Q: What does transition-state theory on PBEsol give for a single Zr adatom at a B step (with a triangular microfacet) of Pd(111) (remark: the same calculation in r2SCAN+rVV10 missed its lab check on barriers; the adatom is metastable, as it's lower once it enters or rearranges the surface; the program warned about an electronic state; the prefactor is assumed, and may be tenfold off; only a scale, as the barrier is under 3 kT)?
A: The rate per path of descending the step by exchange (25 °C) is 2.8e+12 s⁻¹, the rate per path of descending the step by exchange (100 °C) is 2.8e+12 s⁻¹, the rate per path of descending the step by exchange (250 °C) is 2.8e+12 s⁻¹ and the rate per path of descending the step by exchange (400 °C) is 2.9e+12 s⁻¹.

Q: What does transition-state theory on r2SCAN+rVV10 with PBEsol's prefactor give for a single Pd adatom at an A step (with a square microfacet) of Rh(111) (remark: this method missed its lab check on barriers; the slab's magnetism may be an artefact; the prefactor is assumed, and may be tenfold off)?
A: The rate per path of descending the step by exchange (25 °C) is 4.7 s⁻¹, the rate per path of descending the step by exchange (100 °C) is 990 s⁻¹, the rate per path of descending the step by exchange (250 °C) is 440000 s⁻¹ and the rate per path of descending the step by exchange (400 °C) is 1.3e+07 s⁻¹.

Task: estimate the transition-state theory on RPBE result for the Sn monomer at an A step (square microfacet) on Co(0001) (remark: the same calculation in r2SCAN+rVV10 missed its lab check on barriers; the prefactor is assumed, and may be tenfold off).
Answer: rate per path of descending the step by exchange (25 °C) 360 s⁻¹, rate per path of descending the step by exchange (100 °C) 26000 s⁻¹, rate per path of descending the step by exchange (250 °C) 3.5e+06 s⁻¹ and rate per path of descending the step by exchange (400 °C) 5.3e+07 s⁻¹

Task: estimate the transition-state theory on r2SCAN+rVV10 with PBEsol's prefactor result for a single Sb adatom at an A step (with a square microfacet) of Hf(0001) (remark: this method missed its lab check on barriers; the program warned about an electronic state; the slab's magnetism may be an artefact; the prefactor is assumed, and may be tenfold off).
Answer: rate per path of descending the step by exchange (25 °C) 130000 s⁻¹, rate per path of descending the step by exchange (100 °C) 3.4e+06 s⁻¹, rate per path of descending the step by exchange (250 °C) 1.4e+08 s⁻¹ and rate per path of descending the step by exchange (400 °C) 1e+09 s⁻¹